DFT results

detailed balance with unit sticking on RPBE//rev-vdW-DF2 gives cyclo[C(CH2)CHCHCHCH] adsorbed on Ir(211) (remark: the same calculation in rev-vdW-DF2 missed its lab check on binding energies) a log10 of the desorption rate constant in s⁻¹ at 200 °C of -6.9, a log10 of the desorption rate constant in s⁻¹ at 300 °C of -2.4 and a log10 of the desorption rate constant in s⁻¹ at 400 °C of 0.7. detailed balance with unit sticking on optB88-vdW//rev-vdW-DF2 gives the Si-terminated C49-TiSi₂(021) slab (cell edges a < c < b) with adsorbed SiHCl₃ (remark: the same calculation in rev-vdW-DF2 missed its lab check on binding energies) a log10 of the desorption rate constant in s⁻¹ at 200 °C of 11.8, a log10 of the desorption rate constant in s⁻¹ at 300 °C of 12.4 and a log10 of the desorption rate constant in s⁻¹ at 400 °C of 12.8. detailed balance with unit sticking on RPBE//rev-vdW-DF2 gives Ru(cod)(CO)3 adsorbed on Ru(0001) (cod: 1,5-cyclooctadiene) (remark: the same calculation in rev-vdW-DF2 missed its lab check on binding energies; a ligand is bound by another atom than usual) a log10 of the desorption rate constant in s⁻¹ at 200 °C of 6.3, a log10 of the desorption rate constant in s⁻¹ at 300 °C of 8.8 and a log10 of the desorption rate constant in s⁻¹ at 400 °C of 10.5. detailed balance with unit sticking on optB88-vdW//rev-vdW-DF2 gives HCN adsorbed on Al-terminated θ-CuAl2(001) (remark: the same calculation in rev-vdW-DF2 missed its lab check on binding energies; the surface itself rearranges) a log10 of the desorption rate constant in s⁻¹ at 200 °C of -2.2, a log10 of the desorption rate constant in s⁻¹ at 300 °C of 1.2 and a log10 of the desorption rate constant in s⁻¹ at 400 °C of 3.5. detailed balance with unit sticking on optB88-vdW//rev-vdW-DF2 gives adsorbed AlH₂(N(CH₃)₂) on Al₃Ti(110) with Al termination (remark: the same calculation in rev-vdW-DF2 missed its lab check on binding energies; some starts fell apart, so it may be short-lived) a log10 of the desorption rate constant in s⁻¹ at 200 °C of -5.0, a log10 of the desorption rate constant in s⁻¹ at 300 °C of -1.1 and a log10 of the desorption rate constant in s⁻¹ at 400 °C of 1.7. detailed balance with unit sticking on optB88-vdW//rev-vdW-DF2 predicts that CH₃C(CH₂)NH₂ adsorbed on the Rh(111) surface (remark: the same calculation in rev-vdW-DF2 missed its lab check on binding energies) has a log10 of the desorption rate constant in s⁻¹ at 200 °C of -0.7, a log10 of the desorption rate constant in s⁻¹ at 300 °C of 2.6 and a log10 of the desorption rate constant in s⁻¹ at 400 °C of 4.8. detailed balance with unit sticking on rev-vdW-DF2 predicts that HCHO(ads) on Al₃Sc(111) with Al/Sc termination (remark: this method missed its lab check on binding energies) has a log10 of the desorption rate constant in s⁻¹ at 200 °C of -5.3, a log10 of the desorption rate constant in s⁻¹ at 300 °C of -1.4 and a log10 of the desorption rate constant in s⁻¹ at 400 °C of 1.3. detailed balance with unit sticking on RPBE//rev-vdW-DF2 predicts that Br(ads) on W(110) (remark: the same calculation in rev-vdW-DF2 missed its lab check on binding energies) has a log10 of the desorption rate constant in s⁻¹ at 200 °C of -20.4, a log10 of the desorption rate constant in s⁻¹ at 300 °C of -14.4 and a log10 of the desorption rate constant in s⁻¹ at 400 °C of -10.1. detailed balance with unit sticking on r²SCAN+rVV10//rev-vdW-DF2 predicts that cyclo[C(CH2)CHCHCHCH] adsorbed on Ni-terminated δ-Ni2Si(100) (axes b < a < c) (remark: the same calculation in rev-vdW-DF2 missed its lab check on binding energies) has a log10 of the desorption rate constant in s⁻¹ at 200 °C of -14.0, a log10 of the desorption rate constant in s⁻¹ at 300 °C of -8.4 and a log10 of the desorption rate constant in s⁻¹ at 400 °C of -4.5. detailed balance with unit sticking on optB88-vdW//rev-vdW-DF2 predicts that Mo(C₆H₆)₂* on the Si-terminated hexagonal MoSi₂(101̄1) surface (remark: the same calculation in rev-vdW-DF2 missed its lab check on binding energies) has a log10 of the desorption rate constant in s⁻¹ at 200 °C of 2.9, a log10 of the desorption rate constant in s⁻¹ at 300 °C of 5.2 and a log10 of the desorption rate constant in s⁻¹ at 400 °C of 6.8. detailed balance with unit sticking on r²SCAN+rVV10//rev-vdW-DF2 gives BH₂Br adsorbed on the Mo(321) surface (remark: the same calculation in rev-vdW-DF2 missed its lab check on binding energies; some starts fell apart, so it may be short-lived) a log10 of the desorption rate constant in s⁻¹ at 200 °C of -16.9, a log10 of the desorption rate constant in s⁻¹ at 300 °C of -11.0 and a log10 of the desorption rate constant in s⁻¹ at 400 °C of -6.9. detailed balance with unit sticking on r²SCAN+rVV10//rev-vdW-DF2 predicts that C₆H₆ adsorbed on the Co(0001) surface (remark: the same calculation in rev-vdW-DF2 missed its lab check on binding energies) has a log10 of the desorption rate constant in s⁻¹ at 200 °C of -1.0, a log10 of the desorption rate constant in s⁻¹ at 300 °C of 1.9 and a log10 of the desorption rate constant in s⁻¹ at 400 °C of 4.0. detailed balance with unit sticking on optB88-vdW//rev-vdW-DF2 predicts that HN(CH₃)₂ adsorbed on the (101̄2) facet of TaSi₂ with Si as the terminating layer (remark: the same calculation in rev-vdW-DF2 missed its lab check on binding energies) has a log10 of the desorption rate constant in s⁻¹ at 200 °C of 5.0, a log10 of the desorption rate constant in s⁻¹ at 300 °C of 6.9 and a log10 of the desorption rate constant in s⁻¹ at 400 °C of 8.3. detailed balance with unit sticking on rev-vdW-DF2 gives CH₃NCH₂ adsorbate on IrSi(011) with Si termination, indexed with axes b < a < c (remark: this method missed its lab check on binding energies) a log10 of the desorption rate constant in s⁻¹ at 200 °C of 0.0, a log10 of the desorption rate constant in s⁻¹ at 300 °C of 3.0 and a log10 of the desorption rate constant in s⁻¹ at 400 °C of 5.1. detailed balance with unit sticking on r²SCAN+rVV10//rev-vdW-DF2 gives SiH₃CH₂CHCH₂ adsorbed on the (111) facet of CoSi₂ with Si as the terminating layer (remark: the same calculation in rev-vdW-DF2 missed its lab check on binding energies) a log10 of the desorption rate constant in s⁻¹ at 200 °C of 7.9, a log10 of the desorption rate constant in s⁻¹ at 300 °C of 9.6 and a log10 of the desorption rate constant in s⁻¹ at 400 °C of 10.8. detailed balance with unit sticking on r²SCAN+rVV10//rev-vdW-DF2 gives an AlBr₂Cl adsorbate on γ-phase TiAl(110) with Al termination (remark: the same calculation in rev-vdW-DF2 missed its lab check on binding energies; the slab's lower magnetic state isn't used) a log10 of the desorption rate constant in s⁻¹ at 200 °C of -5.6, a log10 of the desorption rate constant in s⁻¹ at 300 °C of -1.7 and a log10 of the desorption rate constant in s⁻¹ at 400 °C of 1.0.